Simulation summary

r2SCAN run on low-density a-InGaZnO4 (ρ = 4.75 g/cm³), In atom (neighbours O at 2.10, 2.13, 2.23 and 2.33 Å; nearest metal Ga at 2.91 Å; 1.97 Å from the defect) with the most spin in its sphere at an O vacancy (charge +1; the missing O was bonded to 2 In and 1 Ga; nearest metals Ga at 1.9 Å, In at 2.0 Å, In at 2.5 Å, Ga at 3.3 Å and In at 3.7 Å) (remark: not checked against measurements; a learned potential made the glass; this method's Ga and In couplings were 30 to 70% too small in two measured radicals; the isotropic part lacks core polarization; this form is never the stable one in HSE06) finished: isotropic ¹¹⁵In hyperfine coupling = 2467 MHz, principal ¹¹⁵In hyperfine value (smallest in size) = 2398 MHz, principal ¹¹⁵In hyperfine value (middle in size) = 2404 MHz, principal ¹¹⁵In hyperfine value (largest in size) = 2600 MHz
r2SCAN run on amorphous mixed oxide of indium, gallium and zinc in the atomic proportions 4:2:3, In atom (neighbours O at 2.05, 2.11, 2.12, 2.19 and 2.28 Å; nearest metal In at 3.06 Å; 4.38 Å from the defect) at an O vacancy (charge +1; the missing O was bonded to 1 In and 2 Ga; nearest metals Ga at 1.8 Å, In at 1.9 Å, Ga at 2.9 Å, In at 3.0 Å and Zn at 3.3 Å) (remark: not checked against measurements; a learned potential made the glass; this method's Ga and In couplings were 30 to 70% too small in two measured radicals; the isotropic part lacks core polarization; this form is never the stable one in HSE06) finished: isotropic ¹¹⁵In hyperfine coupling = 86.0 MHz, principal ¹¹⁵In hyperfine value (smallest in size) = 83.0 MHz, principal ¹¹⁵In hyperfine value (middle in size) = 83.4 MHz, principal ¹¹⁵In hyperfine value (largest in size) = 91.5 MHz
LAK on r2SCAN geometries run on non-crystalline In-Ga oxide of metal composition In:Ga = 1:1, In atom (neighbours O at 2.09, 2.14, 2.18, 2.19, 2.28 and 2.35 Å; nearest metal Ga at 3.02 Å; 5.27 Å from the defect) at an O vacancy (charge +1; the missing O was bonded to 3 In; nearest metals In at 2.0 Å, In at 2.1 Å, In at 2.5 Å, Ga at 3.4 Å and In at 3.4 Å) (remark: not checked against measurements; a learned potential made the glass; the isotropic part lacks core polarization; this form is never the stable one in HSE06) finished: isotropic ¹¹⁵In hyperfine coupling = 31.5 MHz, principal ¹¹⁵In hyperfine value (smallest in size) = 30.6 MHz, principal ¹¹⁵In hyperfine value (middle in size) = 30.8 MHz, principal ¹¹⁵In hyperfine value (largest in size) = 33.2 MHz
r2SCAN run on amorphous mixed oxide of indium, gallium and zinc in the atomic proportions 4:1:1, In atom (neighbours O at 2.01, 2.06, 2.20, 2.22 and 2.36 Å; nearest metal In at 3.08 Å; 2.27 Å from the defect) at an O vacancy (charge +1; the missing O was bonded to 1 In, 1 Ga and 2 Zn; nearest metals Ga at 1.8 Å, In at 2.3 Å, Zn at 2.3 Å, Zn at 2.5 Å and Zn at 3.4 Å) (remark: not checked against measurements; a learned potential made the glass; it may ionize in a larger cell; this method's Ga and In couplings were 30 to 70% too small in two measured radicals; the isotropic part lacks core polarization; this form is never the stable one in HSE06) finished: isotropic ¹¹⁵In hyperfine coupling = 221 MHz, principal ¹¹⁵In hyperfine value (smallest in size) = 199 MHz, principal ¹¹⁵In hyperfine value (middle in size) = 203 MHz, principal ¹¹⁵In hyperfine value (largest in size) = 260 MHz
LAK on r2SCAN geometries run on amorphous In-Zn oxide (In:Zn = 1:1), In atom (neighbours O at 2.14, 2.16, 2.19, 2.30, 2.37 and 2.40 Å; nearest metal Zn at 3.27 Å; 4.62 Å from the defect) at an O vacancy (charge +1; the missing O was bonded to 2 In and 1 Zn; nearest metals In at 1.9 Å, In at 2.0 Å, Zn at 2.1 Å, Zn at 3.4 Å and Zn at 3.4 Å) (remark: not checked against measurements; a learned potential made the glass; it may ionize in a larger cell; the isotropic part lacks core polarization; this form is never the stable one in HSE06) finished: isotropic ¹¹⁵In hyperfine coupling = 70.5 MHz, principal ¹¹⁵In hyperfine value (smallest in size) = 69.6 MHz, principal ¹¹⁵In hyperfine value (middle in size) = 69.7 MHz, principal ¹¹⁵In hyperfine value (largest in size) = 72.1 MHz
LAK on r2SCAN geometries run on amorphous In-Zn oxide (In:Zn = 1:2), metal with the most spin at an O vacancy holding one H (charge 0; with one electron trapped on metals) (remark: not checked against measurements; a learned potential made the glass; the isotropic part lacks core polarization; such forms are almost never the stable ones; some sites may ionize in a larger cell) finished: isotropic ¹¹⁵In hyperfine coupling (mean over 4 sites where that is In) = 2931 MHz, isotropic ¹¹⁵In hyperfine coupling (lowest of 4 sites where that is In) = 1737 MHz, isotropic ¹¹⁵In hyperfine coupling (highest of 4 sites where that is In) = 5873 MHz, scatter (1σ) of the isotropic ¹¹⁵In hyperfine coupling (over 4 sites where that is In) = 1978 MHz
r2SCAN run on amorphous mixed oxide of indium, gallium and zinc in the atomic proportions 2:1:1, In atom (neighbours O at 2.11, 2.15, 2.21, 2.21 and 2.22 Å; nearest metal Ga at 3.13 Å; 2.25 Å from the defect) at an O vacancy (charge +1; the missing O was bonded to 3 In and 1 Zn; nearest metals In at 2.0 Å, Zn at 2.1 Å, In at 2.3 Å, In at 2.3 Å and In at 3.7 Å) (remark: not checked against measurements; a learned potential made the glass; it may ionize in a larger cell; this method's Ga and In couplings were 30 to 70% too small in two measured radicals; the isotropic part lacks core polarization; this form is never the stable one in HSE06) finished: isotropic ¹¹⁵In hyperfine coupling = 606 MHz, principal ¹¹⁵In hyperfine value (smallest in size) = 588 MHz, principal ¹¹⁵In hyperfine value (middle in size) = 589 MHz, principal ¹¹⁵In hyperfine value (largest in size) = 642 MHz
r2SCAN run on amorphous mixed oxide of indium, gallium and zinc in the atomic proportions 5:1:6, In atom (neighbours O at 2.05, 2.07 and 2.12 Å; nearest metal Zn at 2.73 Å; 1.63 Å from the defect) with the most spin in its sphere at an O vacancy (charge +1; the missing O was bonded to 1 In and 3 Zn; nearest metals In at 1.6 Å, Zn at 2.0 Å, Zn at 2.2 Å, Zn at 2.6 Å and Zn at 3.0 Å) (remark: not checked against measurements; a learned potential made the glass; this method's Ga and In couplings were 30 to 70% too small in two measured radicals; the isotropic part lacks core polarization; this form is never the stable one in HSE06) finished: isotropic ¹¹⁵In hyperfine coupling = 2615 MHz, principal ¹¹⁵In hyperfine value (smallest in size) = 2524 MHz, principal ¹¹⁵In hyperfine value (middle in size) = 2529 MHz, principal ¹¹⁵In hyperfine value (largest in size) = 2792 MHz
LAK on r2SCAN geometries run on non-crystalline In-Ga oxide of metal composition In:Ga = 1:2, In atom (neighbours O at 2.11, 2.17 and 2.23 Å; H at 2.11 Å; nearest metal Ga at 3.19 Å; 2.07 Å from the defect) with the most spin in its sphere at an O vacancy holding one H (charge 0; as H on metal; the missing O was bonded to 1 In and 3 Ga; nearest metals Ga at 2.1 Å, In at 2.1 Å, Ga at 2.3 Å, Ga at 2.4 Å and Ga at 3.3 Å) (remark: not checked against measurements; a learned potential made the glass; the isotropic part lacks core polarization; this form is never the stable one in HSE06) finished: isotropic ¹¹⁵In hyperfine coupling = 7212 MHz, principal ¹¹⁵In hyperfine value (smallest in size) = 7125 MHz, principal ¹¹⁵In hyperfine value (middle in size) = 7128 MHz, principal ¹¹⁵In hyperfine value (largest in size) = 7384 MHz
LAK on r2SCAN geometries run on amorphous mixed oxide of indium, gallium and zinc in the atomic proportions 2:3:1, In atom (neighbours O at 2.06, 2.17, 2.18, 2.27, 2.30 and 2.45 Å; nearest metal Zn at 2.99 Å; 5.89 Å from the defect) at an O vacancy (charge +1; the missing O was bonded to 2 In and 1 Ga; nearest metals In at 2.3 Å, In at 2.4 Å, Ga at 2.9 Å, In at 3.0 Å and Zn at 3.4 Å) (remark: not checked against measurements; a learned potential made the glass; it may ionize in a larger cell; the isotropic part lacks core polarization; this form is never the stable one in HSE06) finished: isotropic ¹¹⁵In hyperfine coupling = 124 MHz, principal ¹¹⁵In hyperfine value (smallest in size) = 123 MHz, principal ¹¹⁵In hyperfine value (middle in size) = 124 MHz, principal ¹¹⁵In hyperfine value (largest in size) = 126 MHz
HSE06 on r2SCAN geometries run on non-crystalline In-Zn oxide of metal composition In:Zn = 2:1, In atom (neighbours O at 2.07, 2.10, 2.11 and 2.33 Å; nearest metal In at 3.09 Å; 2.16 Å from the defect) at an O vacancy holding one H (charge 0; as H on metal; the missing O was bonded to 4 In; nearest metals In at 2.0 Å, In at 2.2 Å, In at 2.2 Å, In at 2.7 Å and Zn at 3.6 Å) (remark: not checked against measurements; a learned potential made the glass; it may ionize in a larger cell; this method's Ga and In couplings were 30 to 70% too small in two measured radicals; the isotropic part lacks core polarization; this form is never the stable one in HSE06) finished: isotropic ¹¹⁵In hyperfine coupling = 1278 MHz, principal ¹¹⁵In hyperfine value (smallest in size) = 1234 MHz, principal ¹¹⁵In hyperfine value (middle in size) = 1235 MHz, principal ¹¹⁵In hyperfine value (largest in size) = 1364 MHz
HSE06 on r2SCAN geometries run on non-crystalline In-Ga oxide of metal composition In:Ga = 1:5, In atom (neighbours O at 2.08, 2.09, 2.10, 2.31, 2.44 and 2.61 Å; nearest metal Ga at 3.11 Å; 6.82 Å from the defect) at an O vacancy holding one H (charge 0; as H on metal; the missing O was bonded to 3 Ga; nearest metals Ga at 1.6 Å, Ga at 1.9 Å, Ga at 2.3 Å, Ga at 3.4 Å and Ga at 3.6 Å) (remark: not checked against measurements; a learned potential made the glass; this method's Ga and In couplings were 30 to 70% too small in two measured radicals; the isotropic part lacks core polarization; this form is never the stable one in HSE06) finished: isotropic ¹¹⁵In hyperfine coupling = 55.3 MHz, principal ¹¹⁵In hyperfine value (smallest in size) = 53.6 MHz, principal ¹¹⁵In hyperfine value (middle in size) = 53.8 MHz, principal ¹¹⁵In hyperfine value (largest in size) = 58.5 MHz